Simulation summary

Q: What does r²SCAN+rVV10 give for a short-circuited capacitor of tetragonal P4mm PbZr₀.₅Ti₀.₅O₃(001) with Co-terminated CoAl(001) electrodes (16 cation planes thick, ending in (Zr,Ti)O2 below and PbO above, ordered alloy, CsCl-type CoAl strained to fit the film, abrupt single-domain model, polarized away from the top interface, at the interface that the polarization points toward) (remark: not checked against measurements)?
A: The areal density of contacts from the film's Zr to the electrode's Co is 12.6 per nm², the shortest length of contacts from the film's Zr to the electrode's Co is 2.64 Å, the mean length of contacts from the film's Zr to the electrode's Co is 2.65 Å, the areal density of contacts from the film's Zr to the electrode's Al is 3.1 per nm², the shortest length of contacts from the film's Zr to the electrode's Al is 3.01 Å and the mean length of contacts from the film's Zr to the electrode's Al is 3.01 Å.